Computed values

compound	space group	functional	result	observed
tetragonal FeMnN₂	P4̄m2, #115	PBEsol	density 6.24 g/cm³; energy above competing phases 3 meV/atom; states at Fermi level 0.78 per eV per atom	-
CeCoInCl6	Pnn2	r²SCAN+U	density 3.41 g/cm³	-
breyite (calcium metasilicate)	P1̄, #2	r2SCAN	density 3.08 g/cm³; energy above competing phases 14 meV/atom; cohesive energy 6.32 eV/atom	density 2.915 g/cm³ (wollastonite, triclinic)
hexagonal TcNbP₂	P6̄m2, #187	r2SCAN	density 7.07 g/cm³; energy above competing phases 89 meV/atom; cohesive energy 5.64 eV/atom; states at Fermi level 0.51 per eV per atom	-
HoCoFeCl7	P63mc	r²SCAN+U+rVV10	density 3.17 g/cm³; energy above competing phases 206 meV/atom	-
cubic Al₃Si	Pm3̄m, #221	r2SCAN	density 2.95 g/cm³; energy above competing phases 155 meV/atom; cohesive energy 3.71 eV/atom; states at Fermi level 0.36 per eV per atom	-
orthorhombic NiTeO₃ (nickel tellurite)	Pnma, #62	r2SCAN	density 6.71 g/cm³; energy above competing phases 44 meV/atom; cohesive energy 4.18 eV/atom	-
hexagonal AlO₄N	P6₃/m, #176	r2SCAN	density 1.87 g/cm³; energy above competing phases 47 meV/atom; cohesive energy 4.71 eV/atom	-
MgRu5	C2	r2SCAN	density 9.85 g/cm³; energy above competing phases 70 meV/atom; cohesive energy 5.50 eV/atom; states at Fermi level 0.78 per eV per atom	-
SrMnO2(SO4)	P21/c	r²SCAN+U	density 3.93 g/cm³; energy above competing phases 55 meV/atom	-
triclinic Al₂BiSe₅	P1̄, #2	r²SCAN+rVV10	density 4.80 g/cm³; energy above competing phases 86 meV/atom; cohesive energy 3.62 eV/atom	-
orthorhombic MnCaBa₂Se₄	Pnma, #62	r2SCAN	density 4.62 g/cm³; energy above competing phases 55 meV/atom; cohesive energy 4.42 eV/atom	-
hexagonal InWCa₃As₅	P6₃/m, #176	r2SCAN	density 5.19 g/cm³; energy above competing phases 271 meV/atom; cohesive energy 3.70 eV/atom; states at Fermi level 0.34 per eV per atom	-
tetragonal BiYO	I4/mmm, #139	r²SCAN+rVV10	density 7.79 g/cm³; energy above competing phases 50 meV/atom; cohesive energy 5.69 eV/atom; states at Fermi level 0.20 per eV per atom	-
orthorhombic SnZn₃O₅	Pmn2₁, #31	r²SCAN+rVV10	density 6.26 g/cm³; energy above competing phases 14 meV/atom; cohesive energy 4.28 eV/atom	-
Fe2AlVO6	P1	r²SCAN+U	density 4.82 g/cm³; energy above competing phases 45 meV/atom	-